Rb2CrH5 (space group P4/mmm) by hybrid DFT (HSE06) (remark: not the ground state) -> calculated widest gap in the density of states around EF 3.207 eV, calculated occupied-unoccupied gap 3.207 eV, maximum atom-resolved spin moment 2.408 μ_B